| Compound | Space group | Functional | Result |
|---|---|---|---|
| tetragonal CoMgGe (cobalt magnesium germanide) | P4/nmm | vdW-DF2 | calculated VBM–CBM gap 0.0 eV |
| Y3SiC | Pm-3m | DFT (LDA) | density of states within about 0.2 eV of the Fermi energy 0.422 states/eV per atom |